DFT results

MgGeAs2 (I-42d) was studied in TASK, where its calculated band gap equals 1.91 eV. potassium hexachlorotantalate(V) (C2/c, monoclinic) was studied in HSE06 hybrid DFT, where its calculated band gap equals 3.87 eV.